DFT results

formula, symmetry, functional, calculated excess of the least direct gap over the band gap by DD-RSH-CAM [eV]
LuCuO₂ (lutetium copper oxide), P6₃/mmc, DD-RSH-CAM with spin-orbit coupling, 0.39
CuAlTe2, I-42d, DD-RSH-CAM with spin-orbit coupling, 0.04